{"compound": "gas-phase reaction B(NiPr2)3 → BH(NiPr2)2 + iPrN=CMe2", "method": "transition-state theory on ωB97M(2)//PBE0-D3(BJ)", "remark": "not checked against measurements", "log10 of the high-pressure rate constant in s⁻¹ (200 °C)": -14.8, "log10 of the high-pressure rate constant in s⁻¹ (300 °C)": -9.8, "log10 of the high-pressure rate constant in s⁻¹ (400 °C)": -6.2}
{"compound": "aqueous cleavage of the Si-H bond of Si(OSiH3)(SiH3)2-H (a cluster model of silicon's native oxide) by F⁻", "system": "3 added explicit waters, c(etchant) = 1 mol/L, along the associative path", "method": "LC-ωPBE-D3(BJ)/SMD//B3LYP-D4", "remark": "this method missed its lab check; the change with temperature is unreliable", "log10 of the Eyring rate per bond in s⁻¹ (80 °C, 1 mol/L of etchant)": -2.6}
{"compound": "initially bare MgO(100), after replacing 5.7 O per nm² by 2 F each", "system": "reaction O(surface) + F2(g) → 2 F(surface) + 1/2 O2(g), 1.41 nm² cell", "method": "r²SCAN+rVV10", "remark": "not checked against measurements; a rebuilt layer, which a real surface needn't reach", "mean reaction energy (from zero up to this coverage) [eV]": -5.54}
{"compound": "gaseous (cyclopentadienyl)tris(dimethylamido)titanium (TiCp(NMe2)3)", "system": "C atom (bonded to 3 H and N; one of 6 alike), isolated-molecule calculation", "method": "HSE06 ΔSCF on r²SCAN+rVV10 geometries", "core-level C 1s binding energy (from the vacuum level, calibrated to one measured line) [eV]": 290.65, "core-level C 1s binding-energy shift (relative to C bonded to 4 H in gaseous CH4) [eV]": -0.19}
{"compound": "C2/m β-Ga2O3 with 4.17% Ge-for-Ga substitution (1.6×10²¹ dopants per cm³)", "system": "ordered array of neutral impurities, 4 nearest-neighbor O, pure host's r2SCAN lattice, local symmetry Cs, spin-orbit coupling neglected", "method": "HSE06 on r²SCAN geometries", "remark": "not checked against measurements; another form is close in energy, and other methods may prefer it", "shift of the valence band edge on doping (aligned at the host's cores) [eV]": -0.055, "spectral weight kept by the valence band edge [%]": 97, "share of the valence band edge on Ge [%]": 0.1, "shift of the conduction band edge on doping (aligned at the host's cores) [eV]": -0.322, "spectral weight kept by the conduction band edge [%]": 98, "share of the conduction band edge on Ge [%]": 4.2}
{"compound": "first transition state in the aqueous cleavage of the Si-N bond of Si(NHSiH3)(OSiH3)(OH)-NHSiH3 (a cluster model of silicon oxynitride) by HF2⁻", "system": "3 further explicit waters, etchant at 1 mol/L, associative path; at this point: Si-F forms", "method": "B3LYP-D4/C-PCM", "Si-N distance (bond to the leaving group) [Å]": 1.715, "magnitude of the imaginary frequency [cm-1]": 98, "Si-F distance (forming bond) [Å]": 2.283, "angle between the forming bond and the bond to the leaving group [degrees]": 82}
{"compound": "B2Mo3", "space_group": "P4/mbm, no. 127", "system": "structure optimized with r2SCAN", "method": "LAK", "product ρλ of resistivity and mean free path (constant mean free path, along a) [×10⁻¹⁶ Ω m²]": 8.24, "product ρλ of resistivity and mean free path (constant mean free path, along c) [×10⁻¹⁶ Ω m²]": 10.0, "product ρλ of resistivity and mean free path (constant mean free path, from the conductivity's mean over directions) [×10⁻¹⁶ Ω m²]": 8.76}
{"compound": "reaction CH2CH* → CH2* + CH* on Si-terminated IrSi(011) (axes b < a < c)", "method": "rev-vdW-DF2", "C-C distance in the transition state (breaking bond) [Å]": 1.99, "magnitude of the transition state's imaginary frequency (rigid slab) [cm-1]": 451, "net Bader charge on the adsorbate in the transition state [e]": -1.42, "zero-point correction to the forward barrier [eV]": -0.07}